Formula & Case & Functional & Remark & Result \\
\hline
non-polar orthorhombic (Pbcn) HfO2 & clamped to the polar phase's (001) plane at -1% biaxial strain, in its own lowest orientation & r2SCAN+rVV10 & - & Q$_{Bader}$(Hf), mean 2.74 e; Q$_{Bader}$(O), mean -1.37 e \\
t-phase Hf$_{0.5}$Zr$_{0.5}$O$_2$ (space group P42/nmc) & epitaxial constraint: polar phase (101), biaxial strain +2%, orientation of lowest energy for this phase, 1 SQS, Hf$_{16}$Zr$_{16}$O$_{64}$ & r2SCAN+rVV10 & the tetragonal cell is distorted, and is tetragonal only on average & Q$_{Bader}$(Hf), mean 2.73 e; Q$_{Bader}$(Zr), mean 2.70 e; Q$_{Bader}$(O), mean -1.36 e \\